Simulation summary

Within r2SCAN, neutral V_Ga (site 3 of 3) in Ga3 In4 Sb7 in Imm2, orthorhombic (pure-element reservoirs, 28-atom supercell) is found to have an energy of formation of 2.5 eV.
A neutral Ag vacancy in Ag3TaSSe3 in R3m (32-atom cell, from the pure elements) was studied in PBEsol, where its energy of formation equals 0.9 eV.
the Cu2 Ga2 Sc1 Y1 (11-20) surface in P-3m1, trigonal (8.5 Å thick) was studied in HSE12, where its work function equals 4.1 eV.
Within PBEsol+D3, Se1 Sn1 Te1 in Pnma, orthorhombic is found to have a density of states within about 0.4 eV of the Fermi energy of 0.281 states/eV per atom.
Ba1 In4 La1 Sr2 in I4/mmm, tetragonal was studied in WC (remark: doubtful: it includes the strain energy of another functional's geometry), where its formation energy per atom equals -0.5 eV per atom.
Ag2 Al1 Te3 in Cc, monoclinic was studied in PET-OMat-S (machine-learned potential) (remark: without LO-TO splitting), where its top zone-centre optical mode equals 296 cm^-1.
Within SevenNet-0 (machine-learned potential), C_N (site 1 of 6) in ordered In0.625Al0.375N in Pm, monoclinic (site fraction 1/16) is found to have a substitutional energy of 2.6 eV.
Within HSE06, the (110) surface of Sr4Cu2Al3 in C2/m (7.8 Å film) is found to have a theoretical band gap of 0.0 eV.
Ca1 Hf3 N4 in P6_3/mmc, hexagonal was studied in HSE06, where its formation energy per atom equals -1.7 eV per atom.
A neutral Ga-on-Ag antisite in CaAg3Ga2 in P6/mmm (36-atom cell, from the pure elements) was studied in PET-MAD-S 1.6 (machine-learned potential), where its energy of formation equals 0.0 eV.
the Nb1 Sn1 Y1 (100) surface in P4/nmm, tetragonal (10.4 Å thick) was studied in PBEsol (remark: doubtful), where its density of states within about 0.2 eV of the Fermi energy equals 1.031 states/eV per atom.
Nb1 Se1 Te1 in R3m, rhombohedral was studied in HSE06+D3(BJ), where its density of states within about 0.2 eV of the Fermi energy equals 0.793 states/eV per atom and its Fermi-surface average of vF equals 2.746 10⁵ m/s.
Within SCAN, a sheet of ordered GeSe0.5Te0.5 in Pmc2_1, orthorhombic (2 layers thick) (remark: doubtful: the cells may differ in a second way, such as a distortion that only some of them made, so their differences needn't come from the stated change) is found to have an ionization potential (IP) of 4.4 eV.
Within rVV10, Br3 I3 Mg2 Mn1 in P1, triclinic is found to have a formation energy per atom of -1.3 eV per atom.
Se substituting for Sb (site 2 of 2) in In3AlAs2Sb2 in P3m1 (1 in 8) was studied in r2SCAN+D3(BJ)+SOC (remark: doubtful), where its substitutional energy equals -0.4 eV.
Within MS0, LaNiN in P42/mmc is found to have a formation energy per atom of -0.8 eV per atom.